amorphous InGaZnO4 of low density (5.24 g/cm³), In atom (with a share of the trapped electrons; neighbours O at 2.05, 2.16 and 2.30 Å; nearest metal In at 2.76 Å; 2.13 Å from the defect) at an O vacancy (charge 0; the missing O was bonded to 2 In and 2 Zn; nearest metals In at 2.1 Å, In at 2.1 Å, Zn at 2.5 Å, Zn at 2.6 Å and Ga at 3.7 Å) / HSE06 ΔSCF on r²SCAN geometries (remark: not checked against measurements; a learned potential made the glass; includes a lasting rearrangement of the glass) / core-level In 3d binding-energy shift (relative to its element's mean in the defect-free film): 0.50 eV
neutral Ba atom interacting with a neutral Pt atom in vacuum, lowest electronic state found, classical scattering by the repulsive part of the potential, by centre-of-mass energy / scalar-relativistic PBE0 (remark: not checked against measurements) / momentum-transfer cross section (at 100 eV): 5.61 Å² / momentum-transfer cross section (at 300 eV): 3.82 Å² / momentum-transfer cross section (at 1000 eV): 2.27 Å² / momentum-transfer cross section (at 3000 eV): 1.28 Å²
the reactant complex of the gas-phase ligand exchange WO2Cl2 + Al(CH3)3 → WO2(CH3)Cl + Al(CH3)2Cl, singlet / ωB97X-D3(BJ) / entropy at 298 K and 1 bar relative to the separated reactants: -189.7 J/(mol K) / O-Al distance (additional bond between the two reactants): 1.91 Å / O-Al Mayer bond order (additional bond between the two reactants): 0.53 / total Hirshfeld charge on the first reactant's atoms: 0.05 e
zinc blende SiGe, interstitial B (B_i), an ordered alloy, charge 0, spin 1/2, about Cs symmetry, nucleus: Si with 4 Ge at 2.32 to 2.41 Å, 2.32 Å from the atom with the most spin, mean of 2 alike / PBEsol on HSE06 geometries (remark: this charge is never the stable one; the isotropic part lacks core polarization) / isotropic ²⁹Si hyperfine coupling a: -21.3 MHz / axial ²⁹Si hyperfine coupling b (A∥ = a + 2b): -1.88 MHz